Calculated properties

When Ta2Ni5 in Ibam is calculated with DFT (r2SCAN), the CIE 1976 lightness is 82, the CIELAB a* (+ red, − green) is -1, the CIELAB b* (+ yellow, − blue) is 1 and the chroma (C*_ab) is 1.
When TiTa3Ga2C2 in P3m1 is calculated with DFT (r2SCAN), the bulk modulus is 196 GPa.